DFT results

When the gas-phase reaction TaCl2(NH2)3 → TaCl(NH2)3 + Cl is calculated with a collision-limit estimate on PBE0-D3(BJ) (remark: not checked against measurements), the log10 of an upper bound on the high-pressure rate constant in s⁻¹ (200 °C) is -27.3, the log10 of an upper bound on the high-pressure rate constant in s⁻¹ (300 °C) is -19.5 and the log10 of an upper bound on the high-pressure rate constant in s⁻¹ (400 °C) is -14.0. When TiCl4(ads) on clean Ir(111) (intact molecule, surface coverage 0.98 nm^-2) is calculated with r²SCAN+rVV10, the shortest bond from adsorbate Ti to surface Ir is 2.37 Å, the shortest bond from adsorbate Cl to surface Ir is 2.41 Å and the largest change in Ti-Cl bond length on adsorption is 0.262 Å. When antisite mixing between the sublattices of zirconium trialuminide [I4/mmm] (Al3Zr-type structure, Bragg-Williams order parameter 0.49, 1 for perfect order and 0 for a random alloy, static atoms, direction-averaged) is calculated with LDA + Kubo-Greenwood on PBEsol geometries (remark: not checked against measurements; a cell changed shape, which a film might not allow), the residual resistivity is 128 μΩ cm. When an O atom (neighbours Ga at 1.83 Å (which has 5 O), Ga at 1.93 Å (5 O), In at 2.15 Å (5 O); 1.93 Å from the defect) at an O vacancy holding one H (charge -1; as H on metal; the missing O was bonded to 1 In and 2 Ga; nearest metals Ga at 1.6 Å, Ga at 2.2 Å, In at 2.5 Å, Ga at 2.7 Å and Ga at 3.5 Å) in amorphous oxide with a metal composition of In:Ga:Zn = 2:3:1 is calculated with HSE06 on r²SCAN geometries (remark: such values missed their lab check; a learned potential made the glass; it may ionize in a larger cell; metals trap two of the electrons, and in HSE06 such forms are almost never as stable as charge +1), the quadrupole coupling C_Q of ¹⁷O is 5.38 MHz and the field-gradient asymmetry η is 0.58. When the etch step *ReCl + *Cl → ReCl2(g) (the Re is an adatom, and takes Cl from the terrace) on Re(0001) with 3.8 Cl per nm² on its terrace (1.05 nm² cell) is calculated with r²SCAN+rVV10 (remark: not checked against measurements; a higher saddle may lie on the way), the activation barrier is 0.66 eV and the reverse barrier (from the adsorbed products) is 0.60 eV. We ran harmonic transition-state theory on rev-vdW-DF2 on Mo(NH2)(CO)3* → Mo(CO)3* + NH2* on the Mo/N-terminated β-Mo2N(001) surface (remark: this method missed its lab check on barriers) and found that its log10 of the forward rate constant in s⁻¹ (200 °C) is 4.9, its log10 of the forward rate constant in s⁻¹ (300 °C) is 6.3, its log10 of the forward rate constant in s⁻¹ (400 °C) is 7.3 and its log10 of the backward rate constant in s⁻¹ (300 °C, per site at unit coverages) is 9.2. When the gas-phase ion-pair formation e⁻ + GaMe2(OSiH3) → GaMe(OSiH3)⁺ + CH3⁻ + e⁻ is calculated with PBE0-D3(BJ)//ωB97X-D3(BJ) (remark: not checked against measurements), the thermochemical threshold energy at 0 K is 9.82 eV. When HNMe2 adsorbed on Ru(0001), with a quarter layer of O in hcp hollows (2×2) (intact molecule, surface coverage 0.99 nm^-2) is calculated with vdW-DF2, the shortest bond from adsorbate N to surface Ru is 2.43 Å. When the gas-phase ligand exchange Pt(acac)2 + AlH(CH3)2 → PtH(acac) + Al(acac)(CH3)2 (acac: acetylacetonate) is calculated with ωB97X-D3(BJ), the activation entropy at 298 K and 1 bar (from separated reactants, singlet path) is -171.2 J/(mol K) and the zero-point contribution to the activation enthalpy (from separated reactants, singlet path) is 2.7 kJ/mol. When AlMe3 adsorbed on GaAs(100)-(2×2), ending in As-S pairs (coverage 0.78 per nm², intact) is calculated with rev-vdW-DF2//r²SCAN+rVV10 (remark: not checked against measurements; at best metastable, as a reacted form is lower in r2SCAN+rVV10), the adsorption energy (against half a free Al2Me6 molecule) is -0.44 eV. When a freestanding nanowire (growth direction [0001], diameter 1.56 nm) of molybdenum phosphide [P-6m2] (modeled as a periodic Mo21P21 cell of 42 atoms) is calculated with RPBE on rescaled r²SCAN geometries (remark: this method missed its lab check on elements' work functions), the work function is 4.40 eV. When a vacuum-separated Hf0.5Zr0.5O2 (011) slab containing 8 cation planes and constructed from the non-centrosymmetric orthorhombic structure (space group Pca2_1) (polar axis: c, ordering: alternate Hf and Zr planes, adsorbates per 37 Å²: 1 OH⁻ on positive face, 1 H⁺ on negative face) is calculated with r²SCAN+rVV10 (remark: not checked against measurements; sensitive to the arrangement of H), the vacuum level at the polarization's positive face minus that at its negative face is 1.24 eV.